Simulation summary

Q: What does r²SCAN on HSE06 geometries give for interstitial Ni in α-Al2O3 (R-3c) (charge +2, spin 1, about S6 symmetry, nucleus: Al with 6 O at 1.83 to 2.03 Å, 3.69 Å from the atom with the most spin, mean of 6 alike) (remark: the isotropic part lacks core polarization)?
A: The isotropic ²⁷Al hyperfine coupling a is 1.96 MHz and the axial ²⁷Al hyperfine coupling b (A∥ = a + 2b) is 0.56 MHz.

Q: What does DD-PBE0 on HSE06 geometries give for Sr_{Al} in 2H-AlN (charge +2, spin 3/2, about Cs symmetry, nucleus: Al with 4 N at 1.87 to 1.92 Å, 1.92 Å from the atom with the most spin) (remark: the ground state is unsure; the isotropic part lacks core polarization)?
A: The isotropic ²⁷Al hyperfine coupling a is -8.77 MHz and the axial ²⁷Al hyperfine coupling b (A∥ = a + 2b) is 0.30 MHz.

Q: What does hybrid DFT (HSE06) give for the Y_{Hf}-Al_{Si} associate in zircon-type HfSiO4 (charge -1, spin 1/2, about Cs symmetry, nucleus: Al with 4 O at 1.70 to 1.79 Å, part of the defect, 1.79 Å from the atom with the most spin) (remark: the isotropic part lacks core polarization)?
A: The isotropic ²⁷Al hyperfine coupling a is -23.1 MHz and the axial ²⁷Al hyperfine coupling b (A∥ = a + 2b) is 1.51 MHz.

Task: estimate the r²SCAN on HSE06 geometries result for the Ga_{Zr}-Al_{Zr} associate in m-ZrO2 (charge -1, spin 1/2, about C1 symmetry, nucleus: Al with 6 O at 1.88 to 2.04 Å, part of the defect, 1.94 Å from the atom with the most spin) (remark: this charge is never the stable one; the isotropic part lacks core polarization).
Answer: isotropic ²⁷Al hyperfine coupling a -22.4 MHz and axial ²⁷Al hyperfine coupling b (A∥ = a + 2b) 0.89 MHz

Task: estimate the PBEsol on HSE06 geometries result for the Ge_{Si}-Al_{Si} associate in 4H-SiC (4H polytype, charge 0, spin 1/2, on the hexagonal site of Si and the hexagonal site of Si, about C1 symmetry, nucleus: Al with 4 C at 1.96 to 2.01 Å, part of the defect, 2.01 Å from the atom with the most spin) (remark: probably depends on the cell's size; the isotropic part lacks core polarization).
Answer: isotropic ²⁷Al hyperfine coupling a -8.77 MHz and axial ²⁷Al hyperfine coupling b (A∥ = a + 2b) 4.35 MHz

Task: estimate the r²SCAN on HSE06 geometries result for the Sn_{C}-Al_{C} associate in cubic C (Fd-3m) (charge 0, spin 1/2, about Cs symmetry, nucleus: Al with 9 C at 1.76 to 2.25 Å and 1 Sn at 2.32 Å, part of the defect, 1.76 Å from the atom with the most spin) (remark: the isotropic part lacks core polarization).
Answer: isotropic ²⁷Al hyperfine coupling a -46.3 MHz and axial ²⁷Al hyperfine coupling b (A∥ = a + 2b) 7.89 MHz

Q: What does r²SCAN on HSE06 geometries give for Al on Hf's site next to Sc on Hf's site in monoclinic HfO2 (P21/c) (charge -1, spin 1/2, about C1 symmetry, nucleus: Al with 6 O at 1.84 to 2.18 Å, part of the defect, 1.87 Å from the atom with the most spin) (remark: this charge is never the stable one; the isotropic part lacks core polarization)?
A: The isotropic ²⁷Al hyperfine coupling a is -15.4 MHz and the axial ²⁷Al hyperfine coupling b (A∥ = a + 2b) is 0.83 MHz.

Task: estimate the DD-PBE0 on HSE06 geometries result for the Te_{Si}-Al_{Si} associate in diamond cubic Si (Fd-3m) (charge 0, spin 1/2, about C3v symmetry, nucleus: Al with 3 Si at 2.40 Å and 1 Te at 2.69 Å, part of the defect, 4.27 Å from the atom with the most spin) (remark: the cell is far too small for this state; the isotropic part lacks core polarization).
Answer: isotropic ²⁷Al hyperfine coupling a 6.54 MHz and axial ²⁷Al hyperfine coupling b (A∥ = a + 2b) 1.34 MHz